an isolated neutral Ta–Re atom pair (spin-polarized (unrestricted), lowest state found) was studied in scalar-relativistic r²SCAN, where its expectation value of the total spin-squared operator S² at r = 1 Å equals 0.61, its expectation value of the total spin-squared operator S² at r = 1.1 Å equals 0.58, its expectation value of the total spin-squared operator S² at r = 1.2 Å equals 0.58, its expectation value of the total spin-squared operator S² at r = 1.3 Å equals 0.55, its expectation value of the total spin-squared operator S² at r = 1.4 Å equals 0.48 and its expectation value of the total spin-squared operator S² at r = 1.5 Å equals 0.34. an isolated neutral Kr–Hf atom pair (spin-polarized (unrestricted), lowest state found) was studied in scalar-relativistic r²SCAN, where its expectation value of the total spin-squared operator S² at r = 1.4 Å equals 1.01, its expectation value of the total spin-squared operator S² at r = 1.5 Å equals 1.01, its expectation value of the total spin-squared operator S² at r = 1.6 Å equals 1.01, its expectation value of the total spin-squared operator S² at r = 1.8 Å equals 2.22, its expectation value of the total spin-squared operator S² at r = 2 Å equals 2.22 and its expectation value of the total spin-squared operator S² at r = 2.2 Å equals 2.23. Within scalar-relativistic r²SCAN, an isolated neutral O–Sb atom pair (spin-polarized (unrestricted), lowest state found) is found to have an expectation value of the total spin-squared operator S² at r = 0.2 Å of 0.76, an expectation value of the total spin-squared operator S² at r = 0.25 Å of 0.76, an expectation value of the total spin-squared operator S² at r = 0.3 Å of 0.76, an expectation value of the total spin-squared operator S² at r = 0.35 Å of 0.76, an expectation value of the total spin-squared operator S² at r = 0.4 Å of 3.76 and an expectation value of the total spin-squared operator S² at r = 0.45 Å of 3.76. Within scalar-relativistic r²SCAN, an isolated pair of neutral Se and Y atoms (lowest electronic state found, spin-unrestricted) is found to have an expectation value of the total spin-squared operator S² at r = 0.7 Å of 0.75, an expectation value of the total spin-squared operator S² at r = 0.8 Å of 0.75, an expectation value of the total spin-squared operator S² at r = 0.9 Å of 0.75, an expectation value of the total spin-squared operator S² at r = 1 Å of 3.75, an expectation value of the total spin-squared operator S² at r = 1.1 Å of 3.75 and an expectation value of the total spin-squared operator S² at r = 1.2 Å of 3.75. an isolated pair of neutral Na and Hf atoms (lowest electronic state found, spin-unrestricted) was studied in scalar-relativistic r²SCAN, where its expectation value of the total spin-squared operator S² at r = 1.2 Å equals 3.83, its expectation value of the total spin-squared operator S² at r = 1.3 Å equals 3.85, its expectation value of the total spin-squared operator S² at r = 1.4 Å equals 3.78, its expectation value of the total spin-squared operator S² at r = 1.5 Å equals 3.78, its expectation value of the total spin-squared operator S² at r = 1.6 Å equals 3.78 and its expectation value of the total spin-squared operator S² at r = 1.8 Å equals 3.79. an isolated neutral Xe–Os atom pair (spin-polarized (unrestricted), lowest state found) was studied in scalar-relativistic r²SCAN, where its expectation value of the total spin-squared operator S² at r = 0.9 Å equals 0.00, its expectation value of the total spin-squared operator S² at r = 1 Å equals 0.00, its expectation value of the total spin-squared operator S² at r = 1.1 Å equals 0.00, its expectation value of the total spin-squared operator S² at r = 1.2 Å equals 2.01, its expectation value of the total spin-squared operator S² at r = 1.3 Å equals 2.01 and its expectation value of the total spin-squared operator S² at r = 1.4 Å equals 2.01. Within scalar-relativistic r²SCAN, an isolated pair of neutral Na and Si atoms (lowest electronic state found, spin-unrestricted) is found to have an expectation value of the total spin-squared operator S² at r = 1.4 Å of 3.75, an expectation value of the total spin-squared operator S² at r = 1.5 Å of 3.75, an expectation value of the total spin-squared operator S² at r = 1.6 Å of 3.75, an expectation value of the total spin-squared operator S² at r = 1.8 Å of 3.75, an expectation value of the total spin-squared operator S² at r = 2 Å of 3.75 and an expectation value of the total spin-squared operator S² at r = 2.2 Å of 3.75. an isolated neutral Nb–Xe atom pair (spin-polarized (unrestricted), lowest state found) was studied in scalar-relativistic r²SCAN, where its expectation value of the total spin-squared operator S² at r = 0.8 Å equals 0.76, its expectation value of the total spin-squared operator S² at r = 0.9 Å equals 3.76, its expectation value of the total spin-squared operator S² at r = 1 Å equals 3.76, its expectation value of the total spin-squared operator S² at r = 1.1 Å equals 3.76, its expectation value of the total spin-squared operator S² at r = 1.2 Å equals 0.77 and its expectation value of the total spin-squared operator S² at r = 1.3 Å equals 3.76. Within scalar-relativistic r²SCAN, an isolated pair of neutral Cr and Se atoms (lowest electronic state found, spin-unrestricted) is found to have an expectation value of the total spin-squared operator S² at r = 0.25 Å of 2.01, an expectation value of the total spin-squared operator S² at r = 0.3 Å of 2.00, an expectation value of the total spin-squared operator S² at r = 0.35 Å of 0.00, an expectation value of the total spin-squared operator S² at r = 0.4 Å of 0.00, an expectation value of the total spin-squared operator S² at r = 0.45 Å of 0.00 and an expectation value of the total spin-squared operator S² at r = 0.5 Å of 0.00. Within scalar-relativistic r²SCAN, an isolated neutral Ar–Cu atom pair (spin-polarized (unrestricted), lowest state found) is found to have an expectation value of the total spin-squared operator S² at r = 1.1 Å of 0.75, an expectation value of the total spin-squared operator S² at r = 1.2 Å of 0.75, an expectation value of the total spin-squared operator S² at r = 1.3 Å of 0.75, an expectation value of the total spin-squared operator S² at r = 1.4 Å of 0.75, an expectation value of the total spin-squared operator S² at r = 1.5 Å of 0.75 and an expectation value of the total spin-squared operator S² at r = 1.6 Å of 0.75. an isolated pair of neutral Pt atoms (lowest electronic state found, spin-unrestricted) was studied in scalar-relativistic r²SCAN, where its expectation value of the total spin-squared operator S² at r = 1.6 Å equals 2.09, its expectation value of the total spin-squared operator S² at r = 1.8 Å equals 2.12, its expectation value of the total spin-squared operator S² at r = 2 Å equals 2.05 and its expectation value of the total spin-squared operator S² at r = 2.2 Å equals 2.02. Within scalar-relativistic r²SCAN, an isolated neutral Tc–Rh atom pair (spin-polarized (unrestricted), lowest state found) is found to have an expectation value of the total spin-squared operator S² at r = 0.7 Å of 6.35, an expectation value of the total spin-squared operator S² at r = 0.8 Å of 6.07, an expectation value of the total spin-squared operator S² at r = 0.9 Å of 6.07, an expectation value of the total spin-squared operator S² at r = 1 Å of 6.08, an expectation value of the total spin-squared operator S² at r = 1.1 Å of 2.01 and an expectation value of the total spin-squared operator S² at r = 1.2 Å of 2.01. an isolated neutral Xe–Ta atom pair (spin-polarized (unrestricted), lowest state found) was studied in scalar-relativistic r²SCAN, where its expectation value of the total spin-squared operator S² at r = 0.9 Å equals 0.76, its expectation value of the total spin-squared operator S² at r = 1 Å equals 0.76, its expectation value of the total spin-squared operator S² at r = 1.1 Å equals 0.76, its expectation value of the total spin-squared operator S² at r = 1.2 Å equals 0.77, its expectation value of the total spin-squared operator S² at r = 1.3 Å equals 0.75 and its expectation value of the total spin-squared operator S² at r = 1.4 Å equals 0.76. an isolated neutral Li–Pd atom pair (spin-polarized (unrestricted), lowest state found) was studied in scalar-relativistic r²SCAN, where its expectation value of the total spin-squared operator S² at r = 0.1 Å equals 0.76, its expectation value of the total spin-squared operator S² at r = 0.125 Å equals 0.76, its expectation value of the total spin-squared operator S² at r = 0.15 Å equals 0.76, its expectation value of the total spin-squared operator S² at r = 0.2 Å equals 0.76, its expectation value of the total spin-squared operator S² at r = 0.25 Å equals 0.75 and its expectation value of the total spin-squared operator S² at r = 0.3 Å equals 0.75. an isolated neutral Mo–Hg atom pair (spin-polarized (unrestricted), lowest state found) was studied in scalar-relativistic r²SCAN, where its expectation value of the total spin-squared operator S² at r = 0.4 Å equals 6.02, its expectation value of the total spin-squared operator S² at r = 0.45 Å equals 6.00, its expectation value of the total spin-squared operator S² at r = 0.5 Å equals 2.06, its expectation value of the total spin-squared operator S² at r = 0.6 Å equals 2.02, its expectation value of the total spin-squared operator S² at r = 0.7 Å equals 2.02 and its expectation value of the total spin-squared operator S² at r = 0.8 Å equals 2.04. an isolated neutral H–S atom pair (spin-polarized (unrestricted), lowest state found) was studied in scalar-relativistic r²SCAN, where its expectation value of the total spin-squared operator S² at r = 0.25 Å equals 0.76, its expectation value of the total spin-squared operator S² at r = 0.3 Å equals 0.76, its expectation value of the total spin-squared operator S² at r = 0.35 Å equals 0.76, its expectation value of the total spin-squared operator S² at r = 0.4 Å equals 0.76, its expectation value of the total spin-squared operator S² at r = 0.45 Å equals 0.76 and its expectation value of the total spin-squared operator S² at r = 0.5 Å equals 0.76.